Simulation summary

| crystal | system | functional | remark | E_slab+ads − E_slab − E_ads,free [eV] |
|---|---|---|---|---|
| MeOH adsorbed on fluorinated anatase TiO2(001), with 4.7 terminal F per nm² | adsorbed as the whole molecule, 0.78 per square nanometre | RPBE-D3//r²SCAN+rVV10 | not checked against measurements; the real surface's reconstruction is left out | -0.85 |